First-principles data

Within MACE-MPA-0 (machine-learned potential), the point defect C_B in Mg2CrRh5B2 [P4/mbm] (site fraction 1/8) (remark: not the ground state) is found to have a substitution energy of 1.8 eV.

The point defect Ta_Sb (site 1 of 3) in SbTe [P-3m1] (site fraction 1/18) was studied in MS-B86bl (remark: doubtful: it includes the strain energy of another functional's geometry), where its substitution energy equals 0.6 eV.

Within TM, the point defect Cd_In in Ba2RuInO6 [Fm-3m] (site fraction 1/4) (remark: not the ground state; doubtful: it includes the strain energy of another functional's geometry) is found to have a substitution energy of 2.1 eV.

B substituting for C (site 4 of 5) in W2Mo2CrC5 [Amm2] (1 in 25) was studied in r²SCAN, where its substitution energy equals 0.9 eV.

Within HSE, Zn substituting for Ga (next to 4 As) in Ga2Al4As5Sb [R3] (1 in 8) (remark: doubtful: it includes the strain energy of another functional's geometry) is found to have a substitution energy of 1.0 eV.

The point defect Ca_Ba in BaAgBi [P63/mmc] (site fraction 1/8) was studied in HSE (remark: doubtful: it includes the strain energy of another functional's geometry), where its substitution energy equals 0.7 eV.

Within MACE-MPA-0 (machine-learned potential), the point defect Al_Zn (4-fold site) in LaZn3N3 [P63/mmc] (site fraction 1/18) is found to have a substitution energy of -1.7 eV.

Within r²SCAN, the point defect Al_Ni (site 3 of 3) in VPd4Ni3Ge4 [P-4m2] (site fraction 1/12) is found to have a substitution energy of 1.1 eV.

Within HSE, the point defect Sb_Sn (10-fold site) in Au7In6Sn2 [R3] (site fraction 1/4) (remark: doubtful) is found to have a substitution energy of -0.2 eV.

The point defect Nb_Ta in A15 Ta3Au (site fraction 1/24) was studied in PET-OMat-S (machine-learned potential), where its substitution energy equals -0.1 eV.

Br substituting for O in Sn2OF5 [C2/m] (1 in 4) was studied in HSE, where its substitution energy equals 4.7 eV.

Within r2SCAN+SOC, the point defect Cd_In (5-fold site) in Sr3In7Ga4 [P-1] (site fraction 1/14) (remark: doubtful: it includes the strain energy of another functional's geometry) is found to have a substitution energy of 0.1 eV.

Within MS0, the point defect Zr_Cu in BaCu2O2 [I41/amd] (site fraction 1/12) (remark: doubtful: it includes the strain energy of another functional's geometry) is found to have a substitution energy of -0.1 eV.

The point defect Mg_In (site 2 of 4) in In4Al4P3As5 [Cm] (site fraction 1/8) was studied in optB88-vdW (remark: doubtful: it includes the strain energy of another functional's geometry), where its substitution energy equals -0.3 eV.

Sn substituting for Sb in CdSbP [C2] (1 in 8) was studied in r²SCAN, where its substitution energy equals 0.8 eV.

Within PET-MAD-S 1.6 (machine-learned potential), the point defect In_Sn in Zr5Sn3C [P63/mcm] (site fraction 1/12) is found to have a substitution energy of 0.6 eV.